Computed values

At the DFT-r2SCAN level, the (100) face of tetragonal Ba-Pt-Ga compound BaPtGa3 (space group I4mm, No. 107) (film 8.9 angstroms in thickness) shows a surface energy per unit area of 0.84 J m⁻².
According to MACE-MPA-0 (machine-learned potential), the (110) face of monoclinic Ta-W-Mo compound Ta4W3Mo4 (space group C2/m, No. 12) (film 4.4 angstroms in thickness) has a surface energy per unit area of 2.87 J m⁻².
According to SCAN+rVV10, the (11-20) face of rhombohedral AgSn2Sb (silver tin antimonide) (space group R-3m, No. 166) (film 8.4 angstroms in thickness) (remark: doubtful: it includes the strain energy of another functional's geometry) has a surface energy per unit area of 0.61 J m⁻².
According to DFT-r2SCAN, the (010) face of orthorhombic Lu-Ni compound LuNi (space group Pnma, No. 62) (film 4.0 angstroms in thickness) has a surface energy per unit area of 1.51 J m⁻².
According to SG4, the (101) face of tetragonal TaRu5Si4 (tantalum ruthenium silicide) (space group P4/mmm, No. 123) (film 8.6 angstroms in thickness) (remark: doubtful: it includes the strain energy of another functional's geometry) has a surface energy per unit area of 3.16 J m⁻².
According to SevenNet-l3i5 (machine-learned potential), the (110) face of cubic Y-Sc-Ag-Cu compound YScAgCu (space group F-43m, No. 216) (film 9.7 angstroms in thickness) has a surface energy per unit area of 0.71 J m⁻².
At the r2SCAN+SOC level, the (100) face of tetragonal Ca4Sb2N (space group I4/mmm, No. 139) (film 4.7 angstroms in thickness) (remark: doubtful: it includes the strain energy of another functional's geometry) shows a surface energy per unit area of 0.73 J m⁻².
According to DFT-PBEsol, the (110) surface of Pd2Bi (space group Cmc21) (10.1 Å film) has a surface energy per unit area of 0.63 J m⁻².
At the DFT-r2SCAN level, the (100) face of monoclinic ordered InAs0.4Sb0.6 (space group C2/m, No. 12) (film 11.9 angstroms in thickness) (remark: doubtful: it includes the strain energy of another functional's geometry) shows a surface energy per unit area of 0.48 J m⁻².
At the SOGGA level, the (11-20) face of trigonal Mo3MnGa2C2 (molybdenum manganese gallium carbide) (space group P3m1, No. 156) (film 7.5 angstroms in thickness) (remark: doubtful: it includes the strain energy of another functional's geometry) shows a surface energy per unit area of 2.87 J m⁻².
According to DFT (LDA), the (010) surface of WMo4Ge10 (space group Fmmm) (8.2 Å film) (remark: doubtful: it includes the strain energy of another functional's geometry) has a surface energy per unit area of 1.79 J m⁻².
At the r2SCAN+SOC level, the (11-20) face of rhombohedral ordered Sn0.2Ge0.8Se0.4Te0.6 (space group R3m, No. 160) (film 6.2 angstroms in thickness) (remark: doubtful: it includes the strain energy of another functional's geometry) shows a surface energy per unit area of 0.31 J m⁻².
At the PET-OMAD-S (machine-learned potential) level, the (110) face of tetragonal Sc-Au-Al compound Sc5AuAl4 (space group P4/mmm, No. 123) (film 9.5 angstroms in thickness) shows a surface energy per unit area of 1.38 J m⁻².
At the DFT-PBEsol level, the (001) surface of SrMgSn (space group Pnma) (17.5 Å film) shows a surface energy per unit area of 0.76 J m⁻².
At the DFT-r2SCAN level, the (100) surface of WRu3 (space group I4/mmm) (7.6 Å film) shows a surface energy per unit area of 3.30 J m⁻².
At the DFT-r2SCAN level, the (110) face of cubic Hf-Au-Cu-In compound HfAuCuIn (space group F-43m, No. 216) (film 6.9 angstroms in thickness) shows a surface energy per unit area of 1.33 J m⁻².
At the SevenNet-0 (machine-learned potential) level, the (001) face of orthorhombic Hf2N (hafnium nitride) (space group Pnnm, No. 58) (film 4.8 angstroms in thickness) shows a surface energy per unit area of 1.84 J m⁻².
According to vdW-DF-cx, the (100) surface of Pt8PdCu2 (space group C2/m) (13.4 Å film) (remark: doubtful: it includes the strain energy of another functional's geometry) has a surface energy per unit area of 2.49 J m⁻².
According to PET-OMat-S (machine-learned potential), the (11-20) face of rhombohedral La-Sc compound La2Sc3 (space group R-3m, No. 166) (film 6.8 angstroms in thickness) has a surface energy per unit area of 0.92 J m⁻².
According to DFT-PBEsol, the (100) face of orthorhombic Ti-Bi compound TiBi2 (space group Fddd, No. 70) (film 8.6 angstroms in thickness) has a surface energy per unit area of 0.85 J m⁻².
According to DFT-PBEsol, the (001) face of orthorhombic Au-Ag-Cu compound Au5Ag6Cu (space group Immm, No. 71) (film 12.0 angstroms in thickness) has a surface energy per unit area of 1.13 J m⁻².
At the DFT-HSE06 level, the (100) face of monoclinic InGa3Al2As6 (indium gallium aluminum arsenide) (space group C2, No. 5) (film 6.1 angstroms in thickness) shows a surface energy per unit area of 0.76 J m⁻².
According to r2SCAN+rVV10, the (110) surface of Ru3Ir2NiAl2 (space group P4/mmm) (7.7 Å film) has a surface energy per unit area of 3.03 J m⁻².
At the PET-OMat-S (machine-learned potential) level, the (100) face of orthorhombic Ru-Ni-Al compound Ru2Ni3Al5 (space group Cmmm, No. 65) (film 4.1 angstroms in thickness) shows a surface energy per unit area of 1.93 J m⁻².